Simulation summary

CoSn2 (No. 140), +1.2% uniaxial deformation along [100]; DFT (r2SCAN); lattice constant c 5.409 Å; density 9.044 g/cm³; mean distance to the nearest neighbour 2.711 Å; shortest distance from Co to its first shell of neighbours 2.704 Å; longest distance from Co to its first shell of neighbours 2.733 Å; mean transverse strain -0.252 %; vs experiment: unstrained CoSn2 (C16 (CuAl2 type), I4/mcm): a = 6.361, c = 5.452 Å (X-ray diffraction)
HfMnCuRh (No. 216); DFT-PBEsol; net magnetic moment 1.01 μB/atom
Cs2Na2Cd2Te3Se (No. 5); DFT (r2SCAN) (remark: without LO-TO splitting); highest zone-center phonon frequency 227 cm-1
W3VC2N2 (No. 166); PET-OMat-S (machine-learned potential); lowest optical phonon at the zone centre (negative if imaginary) -134.3 cm⁻¹
YCuSi (No. 187); hybrid DFT (HSE06); calculated band gap 0.00 eV
K2InBiI5Br (No. 1); PET-OMat-S (machine-learned potential); volume 47.6 Å³/atom
LaRu2In2C (No. 123); DFT (r2SCAN); density 8.781 g/cm³; mean distance to the nearest neighbour 2.471 Å; lattice constant a 4.195 Å; lattice constant c 6.262 Å; mean distance from the In site to its 5 nearest neighbours 2.733 Å
Co4Ti3Al (No. 229); DFT (r2SCAN) (remark: without LO-TO splitting); highest zone-center phonon frequency 338 cm-1